{"compound": "α-cristobalite SiO2(101) with 4.9 single silanols per nm²", "system": "etch step (*O)3Si(OCH3) + HF(g) → (*O)2SiF(OCH3) + *OH (HF breaking the Si-O back bond), 1.63 nm² cell", "method": "r2SCAN+rVV10", "change Δp in the outward component of the cell's electric dipole moment from the starting surface to the final state with products adsorbed [e Å]": 0.17}
{"compound": "hydrogen-terminated silicon (110) with one Si-H bond per top-layer atom", "system": "etch step (*Si)(*SiH)2SiF + HF(g) + NH3(g) → (*Si)(*SiH)SiF2 + *SiH2 + NH3(g) (HF breaking the Si-Si chain bond, with NH3 as the proton's relay), 1.25 nm² slab model", "method": "r2SCAN+rVV10", "change in outward dipole moment per cell after the reaction step and removal of any gaseous product, relative to the surface before the step [e Å]": -0.05}